| compound | theory | remark | k_hop,down per path (T = 25 °C) [s⁻¹] | k_hop,down per path (T = 100 °C) [s⁻¹] | k_hop,down per path (T = 250 °C) [s⁻¹] | k_hop,down per path (T = 400 °C) [s⁻¹] |
|---|---|---|---|---|---|---|
| isolated Sb adatom at the B-type step (triangular microfacet) on Cu(111) | transition-state theory on r2SCAN+rVV10 | this method missed its lab check on barriers | 1.5 | 380 | 200000 | 6.5e+06 |
| single Al adatom at an Ag-substituted A-type step of Al(111), with every second edge atom replaced by Ag | transition-state theory on r2SCAN+rVV10 | this method missed its lab check on barriers; the adatom is metastable, as it's lower once it enters or rearranges the surface; the added element's arrangement is assumed | 4.1e+06 | 5.9e+07 | 1.2e+09 | 6.5e+09 |